Simulation summary

compound & symmetry & functional & remark & result \\
\hline
Fe-Co-Al compound FeCo$_4$Al & C2/m, #12 & r2SCAN & - & bulk modulus 180 GPa \\
K2ErYTe4 & P2/m & r2SCAN+rVV10 & 4f levels left out & computed direct gap E$_g$^dir 1.58 eV; computed E$_g$^SOC 1.28 eV; computed min. direct gap (incl. SOC) 1.28 eV \\
V-Ni-Al compound VNi$_3$Al$_2$ & P4/mmm, #123 & r2SCAN & - & imaginary dielectric function ε$_2$ (interband only) at 0.5 eV 91; imaginary dielectric function ε$_2$ (interband only) at 0.75 eV 50; imaginary dielectric function ε$_2$ (interband only) at 1 eV 31; imaginary dielectric function ε$_2$ (interband only) at 1.25 eV 20; imaginary dielectric function ε$_2$ (interband only) at 1.5 eV 16; imaginary dielectric function ε$_2$ (interband only) at 2 eV 14 \\
barium strontium indium nitride BaSr$_2$InN & P4/mmm, #123 & r2SCAN+rVV10 & - & modulus of the strontium nuclear quadrupole coupling e²Qq/h 157 MHz; highest ν$_{NQR}$(Sr) 26.1 MHz; In-site V$_{zz}$ -11.2 ×10²¹ V/m²; η$_Q$(In) 0.90; modulus of the indium nuclear quadrupole coupling e²Qq/h 208 MHz; highest ν$_{NQR}$(In) 32.3 MHz \\
SbO$_2$H$_5$F$_6$ & P$\bar{1}$, #2 & r2SCAN+rVV10 & - & cell volume per atom 10.3 Å^3/atom \\
Li-Mg-Pt-Al compound Li$_4$MgPt$_2$Al & P$\bar{4}$m2, #115 & r2SCAN & - & ⟨q$_{Bader}$⟩(Li) 0.84 e; ⟨q$_{Bader}$⟩(Mg) 1.42 e; ⟨q$_{Bader}$⟩(Pt) -3.16 e; ⟨q$_{Bader}$⟩(Al) 1.53 e \\
LaNdOs2P2O2 & P4mm & r2SCAN & - & cell volume per atom 17.2 Å^3/atom \\
chromium titanium oxide CrTiO$_4$ & C2/m, #12 & r2SCAN+U & - & electron effective mass along b 1.6 m₀; effective mass of electrons at an angle of 2° to the crystallographic c axis 36 m₀ \\
lanthanum nickel tin antimonide LaNi$_2$SnSb & P4/nmm, #129 & r2SCAN & - & product of resistivity and electron mean free path along the least favourable axis 20.9 ×10⁻¹⁶ Ω m² \\
Ni3Ti-type HfPd$_3$ & - & r2SCAN & metallic, and in good metals electrons carry most of the heat & κ$_e$ (Wiedemann–Franz, 300 K) 62 W/m·K; K/μ 2.17; longitudinal wave velocity 4.92 km s⁻¹; transverse sound velocity 2.63 km s⁻¹; mean sound velocity v$_m$ 2.93 km s⁻¹; Debye temperature T$_D$ 348 K; lower limit of lattice thermal conductivity 0.90 W/m·K \\
Y2Pt3InAl4 & P-4m2 & r2SCAN & - & bulk modulus 121 GPa \\
iron gallium boride Fe$_6$Ga$_2$B & P$\bar{6}$2m, #189 & r2SCAN & - & 11 component of the elastic stiffness tensor in Voigt notation 253 GPa; 12 component of the elastic stiffness tensor in Voigt notation 118 GPa; 13 component of the elastic stiffness tensor in Voigt notation 118 GPa; 33 component of the elastic stiffness tensor in Voigt notation 233 GPa; 44 component of the elastic stiffness tensor in Voigt notation 103 GPa \\
Ru-Rh-Al compound RuRhAl$_2$ & P4/mmm, #123 & r2SCAN & - & imaginary dielectric function ε$_2$ (interband only) at 0.5 eV 31; imaginary dielectric function ε$_2$ (interband only) at 0.75 eV 15; imaginary dielectric function ε$_2$ (interband only) at 1 eV 11; imaginary dielectric function ε$_2$ (interband only) at 1.25 eV 8.8; imaginary dielectric function ε$_2$ (interband only) at 1.5 eV 7.7; imaginary dielectric function ε$_2$ (interband only) at 2 eV 9.1 \\
Mg-In-Ga compound Mg$_2$In$_3$Ga$_4$ & P$\bar{1}$, #2 & r2SCAN & - & imaginary dielectric function ε$_2$ (interband only) at 3 eV 10; imaginary dielectric function ε$_2$ (interband only) at 5 eV 1.9 \\
lanthanum magnesium zinc silicide La$_2$MgZn$_4$Si$_3$ & P$\bar{4}$m2, #115 & r2SCAN & - & La-5d N(E$_F$) per eV per La atom 0.46; La-4f N(E$_F$) per eV per La atom 0.089; Zn-3d N(E$_F$) per eV per Zn atom 0.007; Si-3p N(E$_F$) per eV per Si atom 0.12 \\
orthorhombic CsRbCdBr₄ & Ama2 & r2SCAN+rVV10 & - & electron effective mass m* 0.48 m₀ \\
titanium tantalum telluride Ti$_3$TaTe$_8$ & R$\bar{3}$m, #166 & r2SCAN+rVV10 & - & unscreened intraband plasma energy 2.48 eV; lowest unscreened intraband plasma energy over electric-field directions 0.79 eV; lowest plasmon energy ħω_pl 17.61 eV; opaque-surface solar absorptance α$_{sol}$ 57 %; visible light transmittance of a 10 nm film 51 %; bandwidth of hyperbolic dispersion 0.24 eV \\
Mg-Pt-Cu-Zn compound MgPtCuZn & I$\bar{4}$m2, #119 & r2SCAN & - & ΔH$_f$ -0.46 eV per atom \\
CaIn2F8 & C2/m & r2SCAN & - & first-neighbor distance r(In–F) 2.17 Å; first-neighbor distance r(Ca–F) 2.37 Å \\
Ni$_2$O(SO$_4$) & I4$_1$/amd, #141 & r2SCAN+U & - & ⟨q$_{Bader}$⟩(Ni) 1.38 e; ⟨q$_{Bader}$⟩(S) 4.12 e; ⟨q$_{Bader}$⟩(O) -1.38 e \\
Sr-Mg-Ag compound SrMg$_5$Ag$_2$ & Immm, #71 & r2SCAN & - & shear modulus 17.6 GPa; elastic modulus 46.0 GPa; Poisson's coefficient ν 0.31; calculated density 3.60 g/cc; bulk modulus B 39.7 GPa; Ranganathan–Ostoja-Starzewski anisotropy index 1.5 \\
Sc-Ru-Ga compound Sc$_3$Ru$_2$Ga & P4/mmm, #123 & r2SCAN & - & bare plasma frequency ω$_{pl}$ 5.06 eV; Fermi velocity v$_F$ (rms) 5.77 ×10⁵ m/s; ρλ 11.9 ×10⁻¹⁶ Ω m²; minimum plasma frequency 3.77 eV; maximum Drude plasma frequency 5.59 eV; ρλ product along the best axis 9.97 ×10⁻¹⁶ Ω m² \\
U$_2$Se$_3$S & C2/m, #12 & r2SCAN+rVV10 & - & hole effective mass along [010] 2.4 m₀; hole mass 19° off the ab-plane normal 10 m₀ \\
Pd-Au compound Pd$_2$Au & Immm, #71 & r2SCAN & - & ΔH$_f$ -0.06 eV per atom \\